Simulation summary

| Compound | Case | Functional | Remark | Result |
|---|---|---|---|---|
| low-density a-InGaZnO4 model with ρ = 4.75 g·cm⁻³ | O atom (neighbours Ga at 1.84 Å (which has 3 O), Zn at 1.84 Å (3 O), In at 2.07 Å (5 O); 2.57 Å from the defect) at an O vacancy holding one H (charge +1; as H on metal; the missing O was bonded to 1 Ga and 3 Zn; nearest metals Ga at 1.7 Å, Zn at 2.0 Å, Zn at 2.3 Å, Zn at 2.6 Å and Ga at 3.8 Å) | LAK ΔSCF on r²SCAN geometries | not checked against measurements; a learned potential made the glass; without the cell's charged background, about 0.2 eV higher per unit of positive charge | O 1s binding energy relative to the average for oxygen in the defect-free film 0.23 eV |
| low quartz (SiO2) | missing Si atom (V_Si), charge 0, atom: O with 2 O at 1.45 to 1.46 Å, part of the defect | r²SCAN ΔSCF | such values missed their lab check; less sure, as charge may have moved towards the hole | O 1s core-level shift relative to the perfect crystal 2.92 eV; final-state term of the O 1s CLS (referenced to the defect-free bulk) -0.76 eV |